## Ta2AsP in Imm2
MACE-MPA-0 (machine-learned potential) results
remark: without LO-TO splitting
highest Γ-point phonon frequency: 340 cm^-1